Calculated properties

According to PET-MAD, by classical dynamics at 300 K, In1 Sb1 Sn1 (P3m1) (temperature: 1200) has a linear thermal expansion at 300 K in dynamics under a universal potential of 22.9 10⁻⁶/K. At the PET-MAD, by classical dynamics at 300 K level, Ti2CdC (P63/mmc) (temperature: 1600) shows a linear thermal expansion at 300 K in dynamics under a universal potential of 9.6 10⁻⁶/K. According to PET-OMat, by classical dynamics at 300 K, Sc5 Te4 (I4/m) (temperature: 1600) has a linear thermal expansion at 300 K in dynamics under a universal potential of 17.1 10⁻⁶/K. According to PET-OMat, by classical dynamics at 300 K, Ga1 Si1 Y2 (Amm2) (temperature: 1200) has a linear thermal expansion at 300 K in dynamics under a universal potential of 11.8 10⁻⁶/K. According to PET-MAD, by classical dynamics at 300 K, La1 O6 Sb1 Sr2 (P2₁/c) (temperature: 1600) has a linear thermal expansion at 300 K in dynamics under a universal potential of 10.4 10⁻⁶/K. According to PET-MAD, by classical dynamics at 300 K, La1 Ni4 Si1 (Cmmm) (temperature: 1600) has a linear thermal expansion at 300 K in dynamics under a universal potential of 12.6 10⁻⁶/K. According to PET-MAD, by classical dynamics at 300 K, Sn5 Te7 (C2/m) (temperature: 800) has a linear thermal expansion at 300 K in dynamics under a universal potential of 16.1 10⁻⁶/K.